Simulation summary

compound; space group; system; functional; calculated band gap [eV]
CaZnAs; C2/m; (010) surface, 10.5 Å film; PBEsol; 0.4
tetragonal Ag1 Mg3 Sr4; P4/mmm, no. 123; (110) facet, 11.4 Å film; LDA; 0.0
Cr1 W2; -; (101) thin film, about 12 Å thick ({310} on the underlying cubic axes), with Mo for the outermost W; HSE06; 0.0
rhombohedral Al2 Ga2 Rh3; R-3m, no. 166; (0001) facet, 20.2 Å film; HSE06; 0.0
monoclinic Bi1 In1 S2; C2/m, no. 12; (010) facet, 5.6 Å film; r2SCAN+SOC; 0.8
tetragonal Ga8 Sn1; I4/mmm, no. 139; -; HSE12; 0.0
trigonal Cd1 Cl6 Ir1 Rb1; P312, no. 149; (11-20) facet, 9.8 Å film; PBEsol; 0.9
Li4CdN2; C2/m; -; r2SCAN; 0.9
orthorhombic S3 Se1 Sn1 Zr1; Pmn2_1, no. 31; two-dimensional crystal, 1 layer; r2SCAN+D3(BJ); 0.5
monoclinic S2 Sn1 Sr1; P2_1/m, no. 11; (010) facet, 10.4 Å film; HSE06; 1.0
AlNbO4; P21212; (010) surface, 7.4 Å film; HSE06; 3.9
monoclinic In8 Sn3; C2/m, no. 12; (110) facet, 8.7 Å film; HISS; 0.0
tetragonal Ni1 Sn4; P4/nbm, no. 125; (100) facet, 6.3 Å film; HSE06; 0.0
Ba1 Ge1 Ni1; -; (001) thin film, about 8 Å thick (on the ordered crystal's own axes), with Sn for the outermost Ge; WC; 0.0
B1 Mg2 Pd2 Pt4; -; (101) thin film, about 9 Å thick ({111} on the underlying cubic axes), with Ag for the outermost Mg; BEEF-vdW; 0.0
monoclinic Hf1 Se4 Te1; P2/m, no. 10; two-dimensional crystal, 4 layers; vdW-DF2; 0.9